Simulation summary

amorphous InGaZnO4 (cooled at 270 K/ps), O atom (bonded to 1 In and 3 Zn at 1.97 to 2.15 Å) (the lower in coupling of 2 such), defect-free, quenched sample 1 / LAK on r2SCAN geometries (remark: such values missed their lab check; a learned potential made the glass) / quadrupole coupling C_Q of ¹⁷O: -1.30 MHz